Calculated properties

Formula; Symmetry; Case; Functional; Result
TbFeCu4Sn; Pnma; -; PBE; "lattice constant a 8.202 Å; b-axis length 5.151 Å; cell length c 10.50 Å"
Nb3N2; R-3m; +1% biaxial strain in the (0001) plane; PBE; "lattice constant a 3.145 Å; cell length c 22.25 Å; calculated density 8.014 g/cm^3; mean NN distance 2.182 Å; minimum distance from Nb to its nearest neighbors 2.171 Å; longest Nb bond length in the first coordination shell 2.226 Å"